Calculated properties

With G0W0@ωB97X-D3(BJ)//ωB97X-D3(BJ), we obtain for gaseous CdS (name: cadmium monosulfide) a binding energy of occupied level 1, counted from the highest, with levels of like energy grouped of 8.2 eV.
With rev-vdW-DF2, we obtain for the reaction MoO2(acac)2(g) + 2 Si2H6(g) → Mo(s) + 2 CH3C(O)CHCCH2(g) + 4 SiO(g) + 7 H2(g) (acac: acetylacetonate) (remark: this method missed its lab check, putting depositions too far uphill) a reaction energy from total electronic energies of 9.28 eV, a ΔG_rxn (200 °C, each gas at 1 bar) of 1.84 eV, a ΔG_rxn (300 °C, each gas at 1 bar) of 0.47 eV and a ΔG_rxn (400 °C, each gas at 1 bar) of -0.91 eV.
With rev-vdW-DF2, we obtain for H2O2* dissociation to OOH* and H* on Ir(111) with 1.9 preadsorbed methylcyclopentadienyl groups per nm² (slab cell with a surface area of 1.61 nm²) (remark: this method missed its lab check on clean surfaces' barriers; an adsorbed state may be short-lived) a reverse barrier height, Eb,rev, from products at infinite separation on the surface of 0.67 eV.
With HSE06 on r²SCAN geometries, we obtain for an O atom (bonded to 3 In; 3.35 Å from the defect) at interstitial H (charge -1; as H on metal; nearest metals In at 1.9 Å, In at 2.0 Å, Zn at 2.7 Å, Ga at 2.9 Å and In at 3.4 Å) in amorphous In-Ga-Zn oxide (In:Ga:Zn = 3:1:1) (remark: such values missed their lab check; a learned potential made the glass; usually not the lowest form at this charge) a C_Q (e²qQ/h) of ¹⁷O of 4.24 MHz.